Calculated properties

- LaGeTaO6 [P42nm, tetragonal]: revPBE0 computed Eg 5.09 eV
- Cs5AuAsP [R3m, rhombohedral]: HSE06 computed Eg 1.45 eV
- Ba10N4SeS3 [P1, triclinic]: HSE12s+SOC computed Eg 1.50 eV
- HoFe3B2 [P6/mmm]: HSE06 computed Eg 0.00 eV
- MgHg2Be2Te5 [R3m, rhombohedral], at p = 4 GPa: M06-HF computed Eg 6.47 eV
- KAsSe3 [Immm], on the lattice of KAsS3: mBEEF computed Eg 0.30 eV
- VFeCoNi [Pmmm], on the lattice of VFeCoAg: PBEsol+SOC (remark: doubtful) computed Eg 0.00 eV
- Mn4TaNbO9 [P3c1, trigonal], in the unit cell of Mg4TaNbO9: r2SCAN computed Eg 1.16 eV
- CsVN2 [Fd-3m], -0.5% uniaxial strain along [110]: HSE06 computed Eg 1.26 eV
- KMnVF6 [P312, trigonal], -1% equibiaxial strain in (0001): HLE16 computed Eg 0.49 eV
- In3Ga2PAs4 [Cm, monoclinic]: HSE06 computed Eg 0.83 eV
- Pb5MgSe3Te3 [P3m1, trigonal]: HSE06 computed Eg 0.82 eV